First-principles data

The reaction SiCl4 → SiCl3* + Cl* (dissociative adsorption) on bare α-Al2O3(0001) (simulation box cross-sectional area: 1.37 nm2) was studied in rev-vdW-DF2//r2SCAN+rVV10 (remark: not checked against measurements), where its reactant adsorption energy (negative if bound) equals -0.63 eV, its final-state energy referenced to the separated reactants equals -1.85 eV and its reaction energy from the separated reactants to the product, at the best site found equals -2.01 eV.
The etch step (*Si)(*SiH)2Si(OH) + HF(g) → (*SiH)2SiF(OH) + *SiH (HF breaking the Si-Si back bond) on Si(110) with a monolayer of H (one on each outermost Si atom) (simulation box with 1.25 nm² in-plane area) was studied in r2SCAN+rVV10 (remark: this method missed its lab check on barriers), where its ΔE‡ relative to the adsorbed reactants equals 1.98 eV, its transition-state energy relative to the separated reactants equals 1.53 eV and its Ea (reverse) equals 2.49 eV.
Mo(C6H6)2* splitting into Mo(C6H6)* and C6H6* on the (112) facet of tetragonal MoSi2, Si-terminated, with 19.4 Mo per nm² preadsorbed (slab area 1.65 × 10⁻¹⁴ cm² per cell) was studied in rev-vdW-DF2 (remark: this method missed its lab check on clean surfaces' barriers; the barrier may be far too high, as the path may not begin at the reactant's lowest pose; the surface itself rearranges; the clean surface's value is doubtful; only an estimate, as no saddle converged; it binds differently on the clean surface), where its transition-state energy relative to that on the clean surface, both referenced to the gas phase equals -5.78 eV.
Within B3LYP-D4/C-PCM, the sixth transition state in the aqueous cleavage of the Si-N bond of Si(NH2)3-N(SiH3)2 (a cluster model of silicon nitride) by HF with H3PO4 (3 further explicit waters, etchant at 1 mol/L, its parts already together, associative path; at this point: H transfer) is found to have a Si–N_LG distance (LG: leaving group) of 1.819 Å and an imaginary frequency (absolute value) of 454 cm^-1.
the aqueous cleavage of the Si-C bond of SiF3-CH2CH2SiH3 (a cluster model of SiC or SiCO) by OH⁻ (3 further explicit waters, etchant at 1 mol/L, associative path) was studied in r2SCAN-D4/SMD//B3LYP-D4 (remark: this method missed its lab check), where its largest free energy barrier at 25 °C measured from the reactants or any preceding minimum equals 125.0 kJ/mol and its decadic logarithm of the Eyring–Polanyi rate per bond in s⁻¹ at 25 °C with etchant at 1 mol dm⁻³ equals -9.1.
aqueous-phase rupture of the Sn–N linkage in Sn(OH)3-NHSn(OH)3, a molecular model of surface-oxidised tin nitride, by HF together with H3O⁺ (with 3 extra waters treated explicitly, 1 mol L⁻¹ preassembled etchant, metal first coordinates the incoming group) was studied in PBE0-D3(BJ)/SMD//B3LYP-D4 (remark: this method missed its lab check; the change with temperature is unreliable; the metal has fewer neighbors than in many solids, so may react far more easily than its film; the metal may hold too few waters; ωB97M-V's barriers on metals are below measured ones; forms with a further bridge, which can be much lower, were left out), where its base-10 logarithm of the per-bond Eyring rate in s⁻¹ at 80 °C and a pre-associated etchant concentration of 1 mol L⁻¹ equals 1.2.
Within harmonic transition-state theory on optB88-vdW//rev-vdW-DF2, the conversion of surface-bound N2H4 to surface-bound NH2NH and one H adatom on Rh(211) with acac preadsorbed at an areal density of 1.7 nm⁻² (1.78 nm² cell, acac: acetylacetonate) (remark: the same calculation in rev-vdW-DF2 missed its lab check on clean surfaces' barriers) is found to have a log10 of the rate constant of the forward reaction in s⁻¹ at 200 °C of 6.5, a log10 of the rate constant of the forward reaction in s⁻¹ at 300 °C of 7.7, a log10 of the rate constant of the forward reaction in s⁻¹ at 400 °C of 8.6 and a log10(k_rev/s⁻¹) at 300 °C, per site at unit coverages of 5.5.
Within LC-ωPBE-D3(BJ)/SMD//B3LYP-D4 with no outer waters, [Rh(NH3)2(H2O)4]³⁺(aq) + NH3(aq) ⇌ [Rh(NH3)3(H2O)3]³⁺(aq) + H2O (remark: the same calculation in ωB97M-V/SMD missed its lab check; the method's mean absolute error on like measurements is 10.4 log units) is found to have a log stability constant (log₁₀ K) at 25 °C of 13.3.